LAK on r²SCAN geometries predicts that a Ga atom (bonded to 5 O; 2.47 Å from the defect) at interstitial H (charge -1; as a hydroxyl; nearest metals Ga at 2.5 Å, Ga at 2.6 Å, Zn at 2.6 Å, Ga at 2.8 Å and Zn at 2.9 Å) in a-InGaZnO₄ obtained at a quenching rate of 270 K ps⁻¹ (remark: such values missed their lab check; a learned potential made the glass; it may ionize in a larger cell; metals trap two of the electrons, and in HSE06 such forms are almost never as stable as charge +1) has a ⁷¹Ga quadrupolar coupling constant C_Q of -15.8 MHz. a collision-limit estimate on CCSD(T)//PBE0-D3(BJ) predicts that the gas-phase reaction ZrI(NMe2)3 → Zr(NMe2)3 + I (remark: not checked against measurements) has an upper-limit estimate of log10(k∞ / s⁻¹) at T = 200 °C of -26.4, an upper-limit estimate of log10(k∞ / s⁻¹) at T = 300 °C of -18.8 and an upper-limit estimate of log10(k∞ / s⁻¹) at T = 400 °C of -13.5. rev-vdW-DF2 gives the carbon-depositing step CCCCC* → CCCC* + C* on mixed aluminum/scandium-terminated Al₃Sc(111) (remark: not checked against measurements; an adsorbed atom has sunk below the surface) a ΔE of reaction with adsorbates at infinite separation of -0.13 eV. ωB97M-V//ωB97X-D3(BJ) gives the gas-phase dissociation S(OH)(OiPr)⁺ → S(OiPr)⁺ + OH (remark: not checked against measurements) a 0 K dissociation energy of 3.46 eV. r²SCAN+rVV10 predicts that the reaction Si-H* + MoCp2H2 → Si-MoH(C5H5)2* + H2 (MoCp2H2 = bis(cyclopentadienyl)dihydridomolybdenum) on H-terminated Si(100)-(2×1), one H per surface dimer atom (1.18 nm² cell) (remark: this method missed its lab check on barriers) has a transition-state energy relative to the adsorbed state of 1.68 eV and a transition-state energy relative to the separated reactants of 1.19 eV. r2SCAN meta-GGA gives a free-standing 1.32 nm diameter [110] nanowire of CoSi2 (Fm-3m) (41 atoms per repeat, as Co14Si27, 300 K, current along the wire) (remark: not checked against measurements; magnetic here, unlike the bulk, perhaps spuriously; functionals differ widely on its moments; its moments gain little, and may vanish with more k-points; another spin state competes) a ballistic conductance at -0.2 eV relative to the Fermi level of 10.7 G₀, a ballistic conductance at -0.1 eV relative to the Fermi level of 10.7 G₀, a ballistic conductance at +0.1 eV relative to the Fermi level of 10.0 G₀ and a ballistic conductance at +0.2 eV relative to the Fermi level of 10.9 G₀. rev-vdW-DF2 on r²SCAN+rVV10 geometries gives one vanadium atom on an unsupported InSe monolayer with one selenium vacancy on the upper side (remark: not checked against measurements; a trap on the path costs more to leave; from below, a trap on the path costs more to leave; leaving the opening costs more) an out-of-plane diffusion barrier across the sheet from the top side, from the landing site of 0.37 eV and a through-layer migration barrier for an atom landing on the lower face, relative to its landing site of 0.30 eV. RPBE//rev-vdW-DF2 gives the reaction Ru(cod)(CO)3(g) + 2 HCHO(g) → Ru(s) + 4 C2H2(g) + 5 CO(g) + 4 H2(g) (cod: 1,5-cyclooctadiene) (remark: this method missed its lab check, putting depositions too far uphill) a reaction energy (electronic) of 11.55 eV, a reaction free energy at 200 °C with each gas at 1 bar of 3.09 eV, a reaction free energy at 300 °C with each gas at 1 bar of 1.60 eV and a reaction free energy at 400 °C with each gas at 1 bar of 0.11 eV.